Simulation summary

We ran RPBE//rev-vdW-DF2 on the elementary step Rh(PF<sub>3</sub>)* + * → Rh* + PF<sub>3</sub>* on Rh(211) (remark: this method puts whole depositions too far uphill) and found that its reaction energy (each species adsorbed separately) is -0.10 eV.